Calculated properties

When the reaction CH3C(C)NH* → CH3CNH* + C* on Pt(111) is calculated with optB88-vdW//rev-vdW-DF2 (remark: not checked against measurements), the energy of reaction with all species adsorbed separately is -0.10 eV. We ran r²SCAN molecular dynamics on one impact of a neutral 25 eV Ar atom on hydroxylated monoclinic HfO2(-111), with 2.3 terminal OH and 2.3 bridging OH per nm², after adding 3.1 HF per nm² (incident along the normal, on a line that passes 0.31 Å from Hf 2.1 Å below the top and 1.68 Å from O 1.6 Å below the top, slab at 0 K, depths below the host's highest atom, negative above it) (remark: one trajectory, not a mean) and found that its depth of the incident particle at 39.6 fs is 0.22 Å, its depth of the incident particle at 48.6 fs is -0.41 Å, its depth of the incident particle at 57.6 fs is -1.05 Å, its depth of the incident particle at 66.6 fs is -1.70 Å, its depth of the incident particle at 75.6 fs is -2.35 Å and its depth of the incident particle at 84.6 fs is -3.01 Å. We ran rev-vdW-DF2 on an ordered monolayer of the phosphonic acid C10H6F17O3P (R-PO(OH)2 → RPO3H* + ½ H2, R = 1H,1H,2H,2H-perfluorodecyl) on clean Ni(111) single-crystal surface (3.21 molecules/nm², 1 per cell) (remark: not checked against measurements) and found that its energy of reaction per attached molecule starting from the unfunctionalised substrate and the gas (negative if downhill) is -2.08 eV, its monolayer formation energy per unit area from the uncoated surface and the gas (negative if favourable) is -6.7 eV/nm² and its surface work function prior to functionalisation is 5.38 eV. When an O vacancy (charge +1; the missing O was bonded to 2 Ga and 2 Zn; nearest metals Ga at 1.8 Å, Zn at 2.0 Å, Zn at 2.2 Å, Ga at 2.3 Å and Ga at 3.2 Å) in amorphous Ga-Zn mixed oxide with a molar Ga-to-Zn ratio of 5:1 is calculated with HSE06 (remark: not checked against measurements; a learned potential made the glass), the E_q − ½(E_(q−1) + E_(q+1)) (> 0: charge state q never stable) is 0.96 eV. When a Ga atom (neighbours O at 1.82, 1.83 and 1.86 Å; H at 1.60 Å; nearest metal Ga at 2.95 Å; 1.6 Å from the defect) at an O vacancy holding two H (charge 0; as two H on metals; the missing O was bonded to 2 Ga and 1 Zn; nearest metals Ga at 1.7 Å, Ga at 1.9 Å, Zn at 2.0 Å, Zn at 3.0 Å and Ga at 3.1 Å) in amorphous Ga-Zn oxide (Ga:Zn = 2:1) is calculated with LAK on r²SCAN geometries (remark: such values missed their lab check; a learned potential made the glass), the C_Q(⁷¹Ga) is 10.4 MHz and the asymmetry parameter η of the electric field gradient tensor is 0.80. When a pair made of a carbon substitutional and a tellurium substitutional in silicon (charge +1, spin 1/2, about C3v symmetry, nucleus: Si with 4 Si at 2.35 to 2.36 Å, 8.29 Å from the atom with the most spin, mean of 3 alike) is calculated with r²SCAN on HSE06 geometries (remark: sensitive to the k-mesh), the N↑ − N↓ in the atom's Voronoi cell is 0.005 electrons. When a C atom (in C2H5S; bonded to 3 H and C) of reacted EtSH (split into C2H5S (on La) and H (on O)) on bare hexagonal La2O3(0001) surface (at a coverage of 0.83/nm²) is calculated with HSE06 ΔSCF on r²SCAN+rVV10 geometries (remark: not checked against measurements; other products may be lower; a little less sure, as it converged slowly), the C 1s ΔBE vs. C bonded to 3 H and C in EtSH gas is -1.40 eV. We ran r²SCAN on HSE06 geometries on a pair made of beryllium incorporated on the aluminum sublattice and carbon incorporated on the nitrogen sublattice in aluminum nitride (charge -1, spin 1/2, about C3v symmetry, nucleus: Be with 3 N at 1.77 Å, part of the defect, 2.2 Å from the atom with the most spin) and found that its isotropic part of the beryllium-9 hyperfine coupling tensor is -0.43 MHz, its ⁹Be anisotropic hyperfine parameter b (A∥ = a + 2b) is -2.19 MHz, its quadrupole interaction constant eQV_zz/h for ⁹Be is 1.30 MHz and its N↑ − N↓ in the atom's Voronoi cell is 0.087 electrons. We ran rev-vdW-DF2 on CH3OH(a) → CH3O(a) + H(a) on Ru(10-15) precovered with 2.2 trimethylenemethane/nm² (1.35 nm² cell, tmm: trimethylenemethane) (remark: not checked against measurements; the layer rearranges into a lower form than its reference; the layer has a lower arrangement that the search missed; the search may have missed a lower arrangement of the layer) and found that its energy of reaction with all species adsorbed separately is -0.89 eV. We ran HSE06 on r²SCAN geometries on an In atom (with a share of the trapped electrons; neighbours O at 2.12, 2.16, 2.31 and 2.39 Å; nearest metal Zn at 3.13 Å; 1.86 Å from the defect) at an O vacancy (charge 0; the missing O was bonded to 4 In; nearest metals In at 1.9 Å, In at 2.3 Å, In at 2.6 Å, In at 2.6 Å and In at 2.8 Å) in non-crystalline In–Ga–Zn oxide with [In]:[Ga]:[Zn] = 3:1:1 (remark: such values missed their lab check, which had only other elements; a learned potential made the glass; it may ionize in a larger cell) and found that its ¹¹⁵In nuclear quadrupole coupling constant (C_Q) is -179 MHz and its asymmetry parameter η of the electric field gradient tensor is 0.55. When a shorted capacitor of polar (Pca21) Hf0.5Zr0.5O2 (001) between O-ended IrO2(100) electrodes (8 cation planes thick, ordered alloy, rutile IrO2 strained to fit the film, abrupt single-domain model, polarization counted from cubic fluorite, with 1/2 O removed for each outermost cation at its top interface, at the top electrode) is calculated with PBEsol on r²SCAN+rVV10 geometries (remark: the same calculation in r2SCAN+rVV10 missed its lab check; an electrode reconstructed; includes any change in the interface's bonding), the Φ_n(P away from electrode) − Φ_n(P toward electrode) is 0.60 eV. When the reaction SiBr* → Br* + Si* on Si-terminated ZrSi2(021) (axes c < a < b) is calculated with harmonic transition-state theory on rev-vdW-DF2 (remark: this method missed its lab check on barriers), the log10 k_fwd (s⁻¹) at 200 °C is 7.4, the log10 k_fwd (s⁻¹) at 300 °C is 8.3, the log10 k_fwd (s⁻¹) at 400 °C is 8.9 and the log10 of the reverse rate constant in s⁻¹ at 300 °C, per site at unit coverages is 4.3. We ran r²SCAN on HSE06 geometries on Ca on Ga's site in wurtzite GaN in P63mc (charge +1, spin 1, about Cs symmetry, nucleus: Ga with 4 N at 1.94 to 1.95 Å, 4.68 Å from the atom with the most spin, mean of 2 alike) (remark: the sign means little, as η is near 1) and found that its nuclear quadrupole coupling constant (NQCC) of gallium-69 is 3.49 MHz. We ran LDA on ZrO2 in the polar orthorhombic phase (space group Pca2_1, No. 29) with uncompensated V_O on 1.56% of O sites ((001) film, 0% biaxial strain, Zr32O63 supercell, uniform switching with polar and spacer layers exchanging roles) (remark: not checked against measurements) and found that its transition-state energy for polarization switching, relative to the initial polar state is 42.2 meV per formula unit, its energy difference between the reversed and initial states at fixed dopant positions is 6.0 meV per formula unit and its ½ΔP on switching, c-axis component is 57.3 μC cm⁻². We ran PBEsol on the (40-41) surface of Co in P63/mmc (unreconstructed, terrace ending in a close pair of planes, vicinal to (10-10), second lowest-energy edge termination in PBEsol, whose least coordinated atom is Co with 6 neighbours) (remark: not checked against measurements) and found that its γ_surf is 2.95 J/m^2. As measured, Co (phase not stated) has a mean surface energy of 2.282 J/m² (high temperature, printed temperature unit doubtful). We ran transition-state theory with Eckart tunneling on PBE0-D3(BJ)//ωB97X-D3(BJ) on the gas-phase protolysis TiBr4 + CH3SH → Ti(CH3S)Br3 + HBr (remark: the same calculation in ωB97M-V missed its lab check on rates) and found that its log₁₀[k_∞(100 °C)/(cm³ molec⁻¹ s⁻¹)] is -22.4, its log₁₀[k_∞(200 °C)/(cm³ molec⁻¹ s⁻¹)] is -20.5, its log₁₀[k_∞(300 °C)/(cm³ molec⁻¹ s⁻¹)] is -19.3 and its log₁₀[k_∞(400 °C)/(cm³ molec⁻¹ s⁻¹)] is -18.4. When the band of the antisymmetric N-C stretch of CH3 bonded to N (3 modes per cell) at the reacting site after the step Si-H* + Hf(NMe2)4 → Si-Hf(NMe2)3* + HNMe2 on Si0.5Ge0.5(100)-(2×1), with one H on each dimer atom (1.2 nm² cell) is calculated with PBEsol (remark: not checked against measurements; one random arrangement of the alloy; the product may have lower forms; rough, from few k-points), the total in-plane IR intensity per cell (both components added) is 100 km/mol. We ran HSE06 on r²SCAN geometries on an In atom (bonded to 6 O; 3.95 Å from the defect) at an O vacancy (charge +2; the missing O was bonded to 2 In and 2 Ga; nearest metals Ga at 2.0 Å, Ga at 2.1 Å, In at 2.6 Å, In at 2.7 Å and In at 3.6 Å) in amorphous In-Ga oxide (In:Ga = 3:1) (remark: such values missed their lab check, which had only other elements; a learned potential made the glass) and found that its ¹¹⁵In nuclear quadrupole coupling constant (C_Q) is 224 MHz. When cleavage along the (210) plane of molybdenum in Im-3m, #229 (stepped cleavage surface, 3.15 Å × 14.09 Å surface cell) is calculated with PBEsol on rescaled r²SCAN geometries (remark: not checked against measurements; may be of another magnetic state), the relaxed work of separation W_sep for the lowest-energy structure found with r2SCAN (both surfaces combined) is 6.89 J/m^2. We ran rev-vdW-DF2 on the transition state for diffusion of N into the Al/Ru-terminated RuAl(110) surface (the most weakly bound atom of an adsorbed layer of 5.3 N atoms/nm² (4 per cell), with the others left on the surface, between its most stable site on the surface and that up to 2.15 Å deep) and found that its magnitude of the largest host-atom displacement from all N in the simulation cell is 0.38 Å and its total host strain energy E_strain from all N atoms in the cell is 1.54 eV. We ran harmonic transition-state theory on RPBE//rev-vdW-DF2 on SiH2Cl2* dissociation to SiHCl2* + H* over Si-precovered, Si-terminated NbSi2(10-12) (13.7 adatoms/nm²) (slab area 1.53 × 10⁻¹⁴ cm² per cell) (remark: the layer has a lower arrangement that the search missed; the surface itself rearranges) and found that its log10 of the reactive sticking coefficient at 300 °C is -12.4. When a C atom (bonded to 3 H and C; one of 3 alike) of intact adsorbed GaEt3 on bare Ge(100) in the p(2×2) buckled-dimer reconstruction (at a coverage of 0.78/nm²) is calculated with PBEsol ΔSCF on r²SCAN+rVV10 geometries (remark: its lab check passed, but had no case like this; at best metastable, as a reacted form is lower), the binding energy E_b of the carbon 1s level with respect to the vacuum level of the surface without adsorbates (calibrated to one measured line) is 288.88 eV. We ran PBEsol on the band of the rock of CH3 bonded to N (the 2nd highest in wavenumber of 4 such; one mode per cell) at the reacting site after the step SiMe2(NMe2)2 → SiMe2(NMe2)* + NMe2* on clean α-Al2O3(0001) surface (computational cell 1.4 nm² in area) (remark: not checked against measurements; other bonds also changed, which the equation doesn't show; the product may have lower forms; rough, from few k-points) and found that its total in-plane IR intensity per cell (both components added) is 9.2 km/mol. We ran HSE06 on sulfur incorporated on the oxygen sublattice in magnesia (charge +3, spin 1/2, about C1 symmetry, nucleus: S with 1 O at 1.69 Å and 6 Mg at 2.20 to 2.74 Å, part of the defect and with the most spin) (remark: this charge is never the stable one; the sign means little, as η is near 1) and found that its e²Qq/h of ³³S is -50.1 MHz and its η_Q is 0.94. When the gas-phase dissociative ionization e⁻ + SeMe(OSiMe3) → Se(OSiMe3) + CH3⁺ + 2 e⁻ is calculated with r²SCAN-D4//ωB97X-D3(BJ) (remark: not checked against measurements), the thermochemical threshold E_th(0 K) is 12.53 eV. When the reaction Rh(MeCp)(chd)* → Rh(cyclo[C(CH2)CHCHCHCH])(chd)* + H* on Rh(111) precovered with 1.3 (MeCp) per nm² (1.57 nm² cell, chd: 1,3-cyclohexadiene) is calculated with harmonic transition-state theory on rev-vdW-DF2 (remark: this method missed its lab check on clean surfaces' barriers; any barrier to entering the layer is left out; may be too fast, as any rise to the separated fragments isn't counted), the log10 γ (reaction probability per gas-phase collision with the surface, no blocking by the layer, 300 °C) is 0.0. We ran r2SCAN on Mg on Ga's site next to interstitial H in zinc-blende GaAs in F-43m (charge 0, Cs symmetry) (remark: the cell may be too small) and found that its H-As bond distance at the defect in the 64-site cell with one k-point is 1.526 Å, its Mg-H bond distance at the defect in the 64-site cell with one k-point is 1.910 Å and its total magnetic moment (spin contribution) is 0 Bohr magnetons. We ran HSE06 on the Hf_Si point defect near the HfO2/Si(001) interface (2.7 Å into the Si from interface 2, the lower (001) face of Si against HfO2, at a site bonded to 4 Si) (remark: one site in one model; one charge is only metastable; not converged with the cell's size; includes rebonding) and found that its vertical CTL (-1 → 0) referenced to the Si VBM is 1.15 eV, its Franck-Condon shift in the final state of the -1 → 0 charge transition is 0.19 eV and its mass-weighted atomic displacement on charge capture or emission, ΔQ (0/-1) is 12.6 amu^½ Å. We ran binary-encounter-Bethe (BEB) theory on G0W0 levels//ωB97X-D3(BJ) on gaseous MoO3 (name: molybdenum trioxide) (remark: not checked against measurements) and found that its total cross section for ionization by electron impact at 100 eV is 9.26 Å², its total cross section for ionization by electron impact at 200 eV is 7.96 Å², its total cross section for ionization by electron impact at 500 eV is 4.99 Å² and its total cross section for ionization by electron impact at 1000 eV is 3.11 Å². We ran rev-vdW-DF2 on the reaction Hf(cyclo[CCHCHCHCH])(NH)* → Hf(NH)* + cyclo[CCHCHCHCH]* on Hf/N-terminated HfN(100) (remark: this method missed its lab check; a much lower path may exist; DFT didn't follow the whole path; the saddle is mainly another motion than the bond's breaking) and found that its activation barrier relative to the adsorbed reactant is 2.18 eV. We ran r²SCAN with a full core hole on an O atom (neighbours Ga at 1.89 Å (which has 5 O), In at 2.27 Å (5 O), In at 2.28 Å (6 O), In at 2.34 Å (7 O)) in non-crystalline In–Ga–Zn oxide with [In]:[Ga]:[Zn] = 4:1:1 (defect-free, melt-quenched sample 6, broadened by 1 eV, energy scale aligned to the experimental peak of ZnO) (remark: not checked against measurements; a learned potential made the glass) and found that its O K-edge absorption cross section at the 1st of 2 peaks is 1.14 Mb and its σ_peak (O K-edge, 2nd of 2 peaks) is 0.85 Mb. When a pair made of germanium incorporated on the silicon sublattice and tin incorporated on the silicon sublattice in alpha-quartz silicon dioxide in P3_221, #154 (charge -1, spin 1/2, about C1 symmetry, nucleus: O with 1 Ge at 1.71 Å and 1 Sn at 2.08 Å, 2.08 Å from the atom with the most spin) is calculated with DD-PBE0 on HSE06 geometries (remark: a lower, rearranged state exists; the sign means little, as η is near 1), the ¹⁷O C_Q is 5.86 MHz.